Simulation summary

- PtNi2In4 (R-3m): r²SCAN electronic DOS in a window of about ±0.2 eV centered on the Fermi energy 0.530 states/eV per atom
- Hf2Ti2Al3 (P6/mmm), [1-100] axis strained uniaxially by +3%: SCAN+rVV10 electronic DOS in a window of about ±0.2 eV centered on the Fermi energy 0.474 states/eV per atom, E_strain 10.02 meV per atom, tension-positive uniaxial stress 6.033 GPa
- Cd2SnZnO4 (P2/m), 16 GPa: r²SCAN electronic DOS in a window of about ±0.2 eV centered on the Fermi energy 0.066 states/eV per atom
- niobium(II) sulfide (P-6m2), [1-100] axis strained uniaxially by +1.5%: r²SCAN+D3(BJ) electronic DOS in a window of about ±0.2 eV centered on the Fermi energy 0.590 states/eV per atom, average band velocity magnitude at EF 5.814 10⁵ m/s, E_strain 2.731 meV per atom, tension-positive uniaxial stress 3.638 GPa
- V6WFe (Amm2): HISS electronic DOS in a window of about ±0.2 eV centered on the Fermi energy 0.638 states/eV per atom
- Ag2TeS (Cmc21): HSE06 electronic DOS in a window of about ±0.2 eV centered on the Fermi energy 0.055 states/eV per atom
- Cr3Si-type Nb3Si, -2.25% (001) biaxial strain: OFR2 electronic DOS in a window of about ±0.2 eV centered on the Fermi energy 1.116 states/eV per atom, average of the two in-plane principal stresses (tension taken as positive) -8.665 GPa
- ZrCd3 (Pm-3m): LAK electronic DOS in a window of about ±0.2 eV centered on the Fermi energy 0.806 states/eV per atom, average band velocity magnitude at EF 4.066 10⁵ m/s